Calculations on CdZnSn2As4 (I-4) with r²SCAN+rVV10 yield a single-crystal elastic constant C16 of 0.2 GPa.
Calculations on CaY5Zn6 (Cmmm, #65) with DFT (r2SCAN) yield an average Ca Bader charge of 1.30 e, an average Y Bader charge of 1.49 e and an average Zn Bader charge of -1.45 e.
With r²SCAN+rVV10, we obtain for C10H16Cl4N6Pd (P-1, #2) an energy above the convex hull of 160 meV per atom, a cohesive energy of the solid of 4.43 eV/atom and a ρ_calc of 1.98 g cm⁻³.
Calculations on Ba2SrIn2As4 (C2/m, #12) with r²SCAN+rVV10 yield a K_0 of 42 GPa.